| compound | space group | method | result |
|---|---|---|---|
| ScPb | Pnma, no. 62 | HSE06 hybrid DFT | elastic Debye temperature 201.7 K |
| BiSb<sub>3</sub>P<sub>4</sub>O<sub>4</sub> | P1, no. 1 | rVV10 | elastic Debye temperature 176.9 K; hole mass (harmonic mean over directions) 0.310 m_e |
| MnFe<sub>2</sub> | Cmcm, no. 63 | GGA-PBEsol | elastic Debye temperature 708.2 K |
| GaAlAsSb | Pmc2<sub>1</sub>, no. 26 | GGA-PBEsol | elastic Debye temperature 298.3 K |
| CaMoN<sub>2</sub> | Pmmn, no. 59 | GGA-PBEsol | elastic Debye temperature 569.2 K |
| Ac<sub>2</sub>NOCl | P3m1, no. 156 | SG4 | elastic Debye temperature 227.0 K |
| CsHAs2MoO9 | P21/c | HSE06 hybrid DFT | elastic Debye temperature 209.1 K |
| InAsS<sub>4</sub> | I-4, no. 82 | GGA-PBEsol | elastic Debye temperature 193.3 K |